Computed values

Al3Pd2 (space group No. 164), mode I cleavage on (10-10), Ni2Al3-type structure by r2SCAN meta-GGA (remark: this method missed its lab check; leaves out plastic flow and lattice trapping) => ideally brittle (Griffith) mode I toughness, minimised over crack front orientation 0.78 MPa m^0.5, mode I critical stress intensity factor from the Griffith criterion, maximized over crack-front directions 0.80 MPa m^0.5